DFT results

r2SCAN on r2SCAN+rVV10 geometries gives one N2 molecule in amorphous GeO2 network (lowest-energy solute site in one amorphous cell, centred 3.13 Å from the nearest atom of the solute-free host, minimum solute–host separation r(N–O) = 3.08 Å) (remark: not checked against measurements; a learned potential made the glass) an E_sol (vs. free gas, < 0 if bound) of -0.07 eV.
r2SCAN on HSE06 geometries gives a pair made of an Al substitutional on La and a Zr substitutional on La (AlLa–ZrLa) in A-lanthanum(III) oxide (charge 0, spin 1/2, about Cs symmetry, nucleus: Zr with 5 O at 2.05 to 2.34 Å and 1 Al at 3.12 Å, part of the defect and with the most spin) (remark: hardly checked against measurements for such a metal; this charge is never the stable one; much of the isotropic part may be the PAW potential's error; the isotropic part is numerically unsure by about 3 MHz; the orbital term is left out, and may be large; the isotropic part lacks core polarization; in a test radical the isotropic part was over 25% off the all-electron value) an isotropic component of the ⁹¹Zr hyperfine tensor of -142 MHz.
rev-vdW-DF2 predicts that the band of the symmetric Si-C stretch of CH3 bonded to Si (mixed with the symmetric Si-O stretch of O bonded to two Si; one mode per cell) at the reacting site before the step O-SiMe3* + ZnEt2 → O-ZnEt* + SiMe3Et (earlier: SiMe3(NMe2) binds at O-H and loses NMe2 as HNMe2) on α-cristobalite SiO2(101) surface with 4.9 single silanol groups per nm² (1.6 nm² supercell) has an average interatomic distance in the bonds that stretch of 1.871 Å.
r2SCAN+rVV10 predicts that the band of the rock of CH3 bonded to Si (mixed with the Si-C stretch of CH3 bonded to Si; antisymmetric Si-C stretch of CH3 bonded to Si; the 4th highest in wavenumber of 4 such; 2 modes per cell) at the reacting site after the step SiMe3Cl → SiMe3* + Cl* on bare α-Al2O3(0001) (1.4 nm² cell) (remark: such values missed their lab check in r2SCAN+rVV10; other bonds also changed, which the equation doesn't show; the product may have lower forms) has an intensity-weighted band center in the harmonic approximation of 674 1/cm.
r²SCAN gives a Zn atom (bonded to 4 O at 1.87 to 1.98 Å) in amorphous Ga-Zn oxide (Ga:Zn = 1:1) (defect-free, quenched sample 5) (remark: such values missed their lab check; a learned potential made the glass) a ⁶⁷Zn C_Q of 26.8 MHz and an electric field gradient asymmetry parameter of 0.69.
r²SCAN predicts that Mo at the coincidence interface of Cu(111) with Ru(0001) (one solute atom per 0.72 nm², matched at 13:12 surface cells, rotated by 16.1°, Ru strained by -2.7% and -2.7%) (remark: not checked against measurements; an idealized interface, with no sites tried inside the Ru; the conductor would break within itself first) has a free-surface segregation energy of a solute from a substitutional site in bulk Cu to the Cu fracture surface (negative if bound) of -0.19 eV.
optB88-vdW//rev-vdW-DF2 predicts that the reaction Ru(cymene)(chd)* → Ru(cymene)* + chd* on Ru(10-15) precovered with 0.6 cymene per nm² (1.69 nm² cell, chd: 1,3-cyclohexadiene, cymene: p-cymene) (remark: the same calculation in rev-vdW-DF2 missed its lab check on clean surfaces' barriers; the barrier may be far too high, as the path may not begin at the reactant's lowest pose; the layer rearranges into a higher form than its reference, and a lower one may exist; close to its periodic image, so may depend on the cell's size; the search may have missed a lower arrangement of the layer) has an energy of the activated complex relative to the reactant in the gas phase of -4.06 eV and a transition-state destabilization relative to the clean surface, both energies referenced to the gas (positive = less stable) of 1.06 eV.
r2SCAN+rVV10 predicts that a C atom (in a molecule with no bond to the surface; bonded to 2 H, N and C; one of 4 alike) of intact adsorbed Hf(NEtMe)4 on β-Si3N4(0001) with 6.0 NH2 and 6.0 NH per nm² (coverage 0.67 per nm²) has a C–H bond length of 1.10 Å, a C–N bond length of 1.45 Å, a C–C bond length of 1.53 Å and a Δz above the uppermost heavy atom of the adsorbate-free surface of 6.6 Å.
r²SCAN predicts that heavily tellurium-doped GaSb (F-43m, 1.1×10²¹ dopant atoms/cm³ on 6.25% of the antimony sites) (periodically repeated neutral impurities, r2SCAN+rVV10 lattice of the pure host) (remark: not checked against measurements) has a Δ(E_F − E_CBM) on switching on spin-orbit coupling for the pristine host in the rigid-band approximation (RBA) at the same n-type carrier density of -0.006 eV.
ωB97X-D3(BJ) gives an intermediate of the gas-phase reaction Si(OCH3)3(CH2CH2CH3) + cyclo[NHSiH2NHSiH2] → Si(OCH3)2(CH2CH2CH3)(NHSiH2NHSiH2OCH3) (singlet, with both the old and the new bonds; second reactant: a molecular model of a silazane ring of two Si; surface modeled: silicon nitride) a Si-O internuclear distance for the bond formed in going from reactants to products of 1.79 Å and a Mayer bond order for the silicon–oxygen bond established in the course of the reaction of 0.70.
r²SCAN gives W-for-Si substitution at the Si-terminated CoSi2(111)/Ta-terminated TaN(0001) (WC-type) CSL interface (A = 0.86 nm² per solute, coincidence lattice of 7:12 surface meshes, azimuthal rotation 10.9°, TaN strained by -2.2% and -2.2%) (remark: not checked against measurements; an idealized interface, with no sites tried inside the TaN; may depend strongly on the coverage; the conductor would break within itself first) an E_seg^FS, substitutional solute from bulk CoSi2 to the CoSi2 fracture surface (negative = bound) of -0.32 eV.
TASK on r2SCAN geometries gives bulk GaN (P63mc) in which tin occupies 2.78% of the nitrogen positions (impurity density 1.2×10²¹ cm⁻³) (periodic charge-neutral doping, pristine r2SCAN lattice constants, SOC not included) (remark: not checked against measurements) a calculated average position of the spin-majority impurity-derived gap band with respect to the valence band top of 1.43 eV, a calculated in-gap impurity band minimum above the VBM (majority spin) of 1.01 eV, a calculated top of the majority-spin in-gap impurity band relative to the VBM of 1.87 eV, an electron occupancy of the in-gap impurity band in the majority-spin channel of 100 %, a proportion of the impurity-induced majority-spin gap states residing on tin of 34 % and a weight on the first coordination shell of Sn of the majority-spin impurity band (IB) within the bandgap of 23 %.
HSE06 predicts that interstitial Cr in diamond-cubic Ge in Fd-3m (at the measured lattice, charge +1, spin 5/2, about Td symmetry, nucleus: Ge with 4 Ge at 2.43 to 2.51 Å and 1 Cr at 2.58 Å, 2.58 Å from the atom with the most spin, mean of 4 alike) has a Voronoi spin population of the atom of 0.056 electrons, a local s-channel spin population (PAW-sphere projection) of -0.005 electrons, a local p-channel spin population (PAW-sphere projection) of 0.009 electrons and an integrated d spin density inside the atomic PAW sphere of 0.009 electrons.
HSE06 ΔSCF gives a Si atom (bonded to 3 N at 1.71 to 1.80 Å and 1 Si at 2.26 Å; 2.3 Å from the defect's centre; 3.6 Å into the amorphous Si3N4 from the interface) at an N vacancy (charge -1; 3.2 Å into the amorphous Si3N4 from the interface) in a stack of Si3N4 on Si(001) (remark: atoms' shifts narrowly missed their lab check; one small model of the interface; the frozen core made Si's shifts 12% too large in test molecules) a defect-induced shift in the Si 2p binding energy of the same atom of -1.58 eV.
DD-PBE0 on HSE06 geometries gives a pair made of a Si substitutional on Hf and a Ta substitutional on Hf (SiHf–TaHf) in monoclinic hafnium dioxide (charge 0, spin 1/2, about C1 symmetry, nucleus: Si with 3 O at 1.67 to 1.70 Å, part of the defect and with the most spin) (remark: the isotropic part lacks core polarization) an isotropic hyperfine interaction with the ²⁹Si nucleus of -1704 MHz and a b(²⁹Si) (A∥ = a + 2b) of -59.3 MHz.
HISS gives an As dangling bond (backed by one Al, one Ga and one In) with added SH near the interface of Al2O3 on As-terminated In0.5Ga0.5As(001) (in In0.5Ga0.5As, 0.8 Å from the lower As-terminated In0.5Ga0.5As(001)/Al2O3 interface (no. 2)) (remark: one site in one model; the site was built around H, so may be tight; a lower structure may be missing; the passivant also bonds to other atoms; includes a wider rearrangement of the stack; a nearby site is lower; a lower state of another sort isn't counted; not checked against measurements) a binding energy of SH (positive for bound) referenced to the free SH radical, E_F at the conduction-band minimum of In0.5Ga0.5As of 1.64 eV.
r2SCAN+rVV10 with HSE06 band edges predicts that a La substitutional on Zn (LaZn) in tetragonal ordered Mg0.5Zn0.5Se in No. 115 (ordered alloy, chemical potentials referenced to the elemental phases) (remark: not converged with the cell's size; not checked against measurements) has a formation energy (E_F = E_g/2) of -2.08 eV and a favored charge state for the Fermi level at the gap center of 1 e.
LC-ωPBE-D3(BJ)/SMD//B3LYP-D4 predicts that the aqueous oxidation of the Si-Si bond of SiH2-SiH2 in the ring SiH2(SiH2)5 (a cluster model of amorphous silicon) by H2O2 (3 extra explicit H2O, [etchant] = 1 M, multistep oxidation pathway) (remark: this method missed its lab check; in ωB97M-V/SMD it lies below a neighboring minimum, so is no barrier from that side) has a G(TS1) − ΣG(isolated reactants) at 25 °C (Si–O bond formation and 2 H transfers) of 109.1 kJ/mol.
r2SCAN with half a core hole predicts that an O atom (neighbours Ga at 1.84 Å (which has 4 O), Ga at 1.84 Å (4 O), In at 2.16 Å (6 O); 3.86 Å from the defect) at an O vacancy (charge 0; the missing O was bonded to 1 In and 2 Ga; nearest metals Ga at 1.4 Å, In at 1.9 Å, Ga at 2.2 Å, In at 3.6 Å and Ga at 3.7 Å) in amorphous In-Ga-O with In:Ga = 1:1 (remark: such values missed their lab check; a learned potential made the glass) has a shift in the O K-edge absorption threshold with respect to the same atom without the defect of 0.47 eV and a change in oxygen K-edge X-ray absorption centroid energy from that of the same atom without the defect of 0.17 eV.
r²SCAN predicts that a Ni substitutional on Ti (NiTi) in orthorhombic titanium disilicide in No. 63 (remark: not checked against measurements) has a dissolution energy of Ni with elemental bulk Ni and Ti as reference states of 2.59 eV.
r2SCAN with a full core hole gives an O atom (neighbours Zn at 1.90 Å (which has 4 O), In at 2.08 Å (5 O), In at 2.15 Å (6 O), In at 2.28 Å (6 O)) in amorphous mixed oxide of indium, gallium and zinc in the atomic proportions 2:1:3 (quenched, defect-free, sample ID 3, 1 eV broadening applied, energy calibrant: measured ZnO peak) (remark: not checked against measurements; a learned potential made the glass) a cross section at the 1st of 5 maxima in the O K-edge NEXAFS spectrum of 1.00 Mb, an O K-edge XAS intensity at the top of peak 2 of 5 (as a cross section) of 0.85 Mb, an O K-edge XANES intensity at the top of peak 3 of 5 (as a cross section) of 0.65 Mb, an O K-edge XAS intensity at the top of peak 4 of 5 (as a cross section) of 0.46 Mb and an O K-edge XAS intensity at the top of peak 5 of 5 (as a cross section) of 0.46 Mb.
r²SCAN predicts that a freestanding (101) thin film (t = 1.16 nm) of tetragonal Al3Hf in No. 139 (Al3Ti-type (D022), 13 atomic planes, Al termination on both sides, truncated 0.90 Å above the next Al layer, 300 K, transport direction [1-1-1]) (remark: not checked against measurements; partly reconstructed from the ideal cut) has a ballistic-limit G/W (chemical potential shift Δμ = -0.2 eV) of 6.73 G₀/nm, a ballistic-limit G/W (chemical potential shift Δμ = -0.1 eV) of 6.16 G₀/nm, a ballistic-limit G/W (chemical potential shift Δμ = +0.1 eV) of 4.40 G₀/nm and a ballistic-limit G/W (chemical potential shift Δμ = +0.2 eV) of 3.73 G₀/nm.
r²SCAN gives an In atom (bonded to 6 O; 2.81 Å from the defect) at interstitial H (charge -1; as H on metal; nearest metals Ga at 1.7 Å, In at 1.8 Å, Ga at 2.3 Å, In at 2.8 Å and Ga at 3.6 Å) in amorphous In-Ga oxide (In:Ga = 1:5) (remark: such values missed their lab check, which had only other elements; a learned potential made the glass; usually not the lowest form at this charge) a ¹¹⁵In NMR quadrupolar coupling parameter C_Q of 238 MHz and an electric field gradient asymmetry parameter of 0.46.
LAK on r2SCAN geometries gives an O atom (bonded to 4 In; 3.54 Å from the defect) at an O vacancy (charge 0; the missing O was bonded to 3 In; nearest metals In at 1.8 Å, In at 1.9 Å, In at 2.4 Å, Zn at 3.0 Å and In at 3.8 Å) in amorphous In-Zn-O with In:Zn = 5:1 (remark: such values missed their lab check; a learned potential made the glass) a ¹⁷O quadrupole coupling constant (C_Q) of 1.21 MHz.